DFT results

| Formula | Space group | Theory | V/N [Å^3/atom] |
|---|---|---|---|
| Sc2CF2 | P-3m1, trigonal | r²SCAN+SOC | 12.6 |